Simulation summary

Task: estimate the r2SCAN with HSE06 band edges result for TaNi$_{3}$ on ZnTe(110) (remark: this method failed its lab check).
Answer: Φ$_{Bn}$ 0.85 eV and Φ$_{Bp}$ 1.10 eV

Q: What does r2SCAN+rVV10 with HSE06 band edges give for Ge$_{2}$Sb$_{2}$Te$_{5}$(0001) (P-3m1) with an YbPd(111) (Pm-3m) overlayer (remark: this method failed a lab check: a barrier's change between two metals on one substrate)?
A: The Φ$_{Bn}$ is 0.13 eV and the Φ$_{Bp}$ is 0.20 eV.

Task: estimate the r2SCAN with hybrid band edges result for amorphous Si0.6Zr0.4O2 on Ge (remark: a learned potential made the glass; this method failed its lab check).
Answer: conduction band offset (Si$_{0.6}$Zr$_{0.4}$O$_{2}$ minus Ge) 3.437 eV and valence band offset (barrier for holes from Ge into Si$_{0.6}$Zr$_{0.4}$O$_{2}$) 3.695 eV

Q: What does r2SCAN+rVV10 with HSE06 band edges give for SiC$_{2}$N$_{4}$(111) (Pn-3m) with a TiIr$_{3}$(111) (Pm-3m) overlayer (remark: this method failed a lab check: a barrier's change between two metals on one substrate)?
A: The Φ$_{Bn}$ is 2.70 eV and the Φ$_{Bp}$ is 2.86 eV.

Task: estimate the r2SCAN+rVV10 with HSE06 band edges result for monolayer WSSe (S side down) on Tl(0001) (remark: this method failed a lab check: a barrier's change between two contacts, against spectra).
Answer: Φ$_{Bn}$ 0.208 eV and Φ$_{Bp}$ 1.722 eV

Task: estimate the r2SCAN+rVV10 with HSE06 band edges result for YPO$_{4}$(110) (I4$_{1}$/amd) with an YCu$_{5}$(0001) (P6/mmm) overlayer (remark: this method failed a lab check: a barrier's change between two metals on one substrate).
Answer: Φ$_{Bn}$ 2.76 eV and Φ$_{Bp}$ 5.11 eV

Task: estimate the r2SCAN with HSE06 band edges result for Mg$_{2}$Au on AlN(000-1) (remark: this method failed its lab check).
Answer: Φ$_{Bn}$ 2.19 eV and Φ$_{Bp}$ 3.42 eV

Task: estimate the r2SCAN with HSE06 band edges result for TiAl on diamond(110) (remark: this method failed its lab check).
Answer: Φ$_{Bn}$ 4.33 eV and Φ$_{Bp}$ 0.97 eV

Q: What does r2SCAN+rVV10 with HSE06 band edges give for ZnAs$_{2}$(100) (P2$_{1}$/c) with a TiAl(110) (P4/mmm) overlayer (remark: this method failed a lab check: a barrier's change between two metals on one substrate)?
A: The Φ$_{Bn}$ is 0.24 eV and the Φ$_{Bp}$ is 0.64 eV.

Q: What does r2SCAN+rVV10 with HSE06 band edges give for Pm-3m MgAg(111) on R-3m NaYS2(0001) (remark: this method failed a lab check: a barrier's change between two metals on one substrate)?
A: The Φ$_{Bn}$ is 0.65 eV and the Φ$_{Bp}$ is 2.53 eV.

Task: estimate the r2SCAN with HSE06 band edges result for Ta3B4 on diamond(001) (remark: this method failed its lab check).
Answer: Φ$_{Bn}$ 4.38 eV and Φ$_{Bp}$ 0.91 eV

Task: estimate the r2SCAN+rVV10 with HSE06 band edges result for Sr$_{2}$PdO$_{3}$(001) (Immm) with a La(110) (Fm-3m) overlayer (remark: this method failed a lab check: a barrier's change between two metals on one substrate).
Answer: Φ$_{Bn}$ 0.35 eV and Φ$_{Bp}$ 1.68 eV

Q: What does r2SCAN with HSE06 band edges give for Sm on AlN(000-1) (remark: this method failed its lab check; 4f levels left out)?
A: The Φ$_{Bn}$ is 2.52 eV and the Φ$_{Bp}$ is 3.09 eV.

Task: estimate the r2SCAN with HSE06 band edges result for Ni3B on GaAs(001) (remark: this method failed its lab check).
Answer: Φ$_{Bn}$ 0.55 eV and Φ$_{Bp}$ 0.67 eV

Task: estimate the HSE06 result for As in place of Si at the interface of Al(001) on Si(001) (1.69×10¹⁴ per cm²) (remark: a lone dopant may differ; an idealized interface; the same calculation in r2SCAN failed its lab check).
Answer: electron injection barrier at the contact 0.73 eV and p-type Schottky barrier height 0.42 eV

Task: estimate the r2SCAN with HSE06 band edges result for CoSi on diamond(111) (remark: this method failed its lab check).
Answer: Φ$_{Bn}$ 4.79 eV and Φ$_{Bp}$ 0.51 eV

Q: What does r2SCAN+rVV10 with HSE06 band edges give for the NiTe$_{2}$/1L-MoSi$_{2}$N$_{4}$ contact (remark: this method failed a lab check: a barrier's change between two contacts, against spectra)?
A: The Φ$_{Bn}$ is 0.958 eV and the Φ$_{Bp}$ is 1.419 eV.

Task: estimate the r2SCAN+rVV10 with HSE06 band edges result for BaZrN$_{2}$(001) (P4/nmm) with a ThSe(100) (Fm-3m) overlayer (remark: this method failed a lab check: a barrier's change between two metals on one substrate).
Answer: Φ$_{Bn}$ -0.53 eV and Φ$_{Bp}$ 2.51 eV

Task: estimate the r2SCAN with HSE06 band edges result for Pb on AlAs(110) (remark: this method failed a lab check: a barrier's change between two contacts on one III–V crystal; this method failed a lab check: a barrier's change between two nitrides or other such compounds on Si or Ge).
Answer: Φ$_{Bn}$ 1.06 eV and Φ$_{Bp}$ 0.93 eV

Q: What does r2SCAN with hybrid band edges give for the amorphous Y$_{0.9}$Si$_{0.1}$O$_{1.55}$/GaSb interface (remark: a learned potential made the glass; this method failed its lab check)?
A: The conduction band offset (Y$_{0.9}$Si$_{0.1}$O$_{1.55}$ minus GaSb) is 2.394 eV and the valence band offset (barrier for holes from GaSb into Y$_{0.9}$Si$_{0.1}$O$_{1.55}$) is 3.114 eV.

Q: What does r2SCAN+rVV10 with HSE06 band edges give for C(111) (Fd-3m) with a NiSi$_{2}$(111) (Fm-3m) overlayer (remark: this method failed a lab check: a barrier's change between two metals on one substrate)?
A: The Φ$_{Bn}$ is 4.31 eV and the Φ$_{Bp}$ is 0.99 eV.

Q: What does r2SCAN+rVV10 with HSE06 band edges give for PdSe(110) (P4$_{2}$/mbc) with a Ta$_{2}$C(01-11) (P-3m1) overlayer (remark: this method failed a lab check: a barrier's change between two metals on one substrate)?
A: The Φ$_{Bn}$ is 0.18 eV and the Φ$_{Bp}$ is 0.72 eV.

Q: What does r2SCAN+rVV10 with HSE06 band edges give for Pt(111) on B2O3(01−11) (trigonal boria structure)?
A: The Φ$_{Bn}$ is 4.20 eV.

Q: What does r2SCAN with HSE06 band edges give for Ta on α-Ga$_{2}$O$_{3}$(0001) (remark: this method failed its lab check)?
A: The Φ$_{Bn}$ is 0.77 eV and the Φ$_{Bp}$ is 3.85 eV.